Computed values

According to SevenNet-0 (machine-learned potential), rhombohedral zirconium titanium vanadium nitride (Zr₂Ti₂VN₅) (space group R3̄m) (-0.8% biaxial strain in the (0001) plane) has a volume of 11 Å^3/atom.
According to PET-OMat-S (machine-learned potential), orthorhombic hafnium tin oxide (Hf₃SnO₈) (space group Amm2) (+0.75% uniaxial strain along [001]) has an energy relative to the unstrained structure of 0.442 meV/atom and a uniaxial tensile stress (negative in compression) of 1.605 GPa.
At the MACE-MPA-0 (machine-learned potential) level, trigonal Ti₃CN₂ (space group P3̄m1) shows an E_form of -1.5 eV/atom.
At the LDA+U level, monoclinic calcium manganese oxide (Ca₃MnO₄) (space group C2/m) (+1% biaxial strain in the (010) plane, other dimensions held) shows a maximum local spin moment of 4.581 μ_B, an energy relative to the unstrained structure of 2.535 meV/atom and a mean biaxial stress (tension positive) of 3.187 GPa.
At the r2SCAN level, monoclinic silver lead phosphide (Ag₃PbP₇) (space group P2₁/m) (remark: doubtful) shows an effective mass of electrons of 0.57 m_e.
At the PBE level, orthorhombic Nd-La-Co compound NdLaCo₁₀ (space group Pmmm) (-0.5% biaxial strain in the (100) plane) shows a unit-cell parameter a of 3.991 Å, a lattice parameter b of 4.937 Å, a cell length c of 8.637 Å, a mass density of 8.514 g/cm^3, a mean nearest-neighbour distance of 2.509 Å and a d_min(La–first shell) of 2.887 Å.
According to PET-OMat-S (machine-learned potential), orthorhombic hafnium titanium silicide (HfTi₃Si₈) (space group Amm2) has an E_form of -0.5 eV/atom.
At the MS2 level, rhombohedral scandium bismuth iron oxide (ScBiFe₂O₆) (space group R3) (spins ferromagnetic) shows a net spin moment of 0.2 Bohr magnetons per atom.
At the PBEsol level, TiHfSiGe (space group Pmm2) shows a mass density of 8.336 g/cm^3, a mean nearest-neighbour distance of 2.664 Å, a unit-cell parameter a of 3.754 Å, a lattice parameter b of 7.624 Å, a cell length c of 4.553 Å and a mean Hf-site bond distance (CN = 12) of 2.865 Å.
At the PBE level, hexagonal Gd-Mn-Pb compound GdMnPb (space group P6₃/mmc) (remark: not the ground state) shows an E_form of -0.1 eV/atom.
At the LDA level, orthorhombic SnGeS₂ (space group Pmn2₁) (at 2 GPa) shows a calculated direct gap Eg,dir of 0.957 eV.
At the r2SCAN+rVV10 level, orthorhombic hafnium zirconium oxide (Hf₃ZrO₈) (space group Pmm2) shows a volume of 11 Å^3/atom.
According to PBE, rhombohedral magnesium cadmium zinc oxide (Mg₂CdZn₂O₅) (space group R3m) (+2.25% biaxial strain in the (10-10) plane) has an effective mass of electrons of 0.19 m_e.
At the PBE+D3(BJ) level, trigonal platinum sulfide (PtS₂) (space group P3̄m1) (+1% biaxial strain in the (0001) plane) shows a lattice strain perpendicular to the (0001) planes of -1.609 %.
According to HSE06+D3(BJ)-ATM, monoclinic indium gallium aluminum nitride (InGa₂Al₃N₆) (space group Cm) has a calculated energy band gap of 3.2 eV.
At the r2SCAN0 level, rhombohedral scandium gallium aluminum oxide (Sc₂GaAlO₆) (space group R3) shows a calculated energy band gap of 7.8 eV.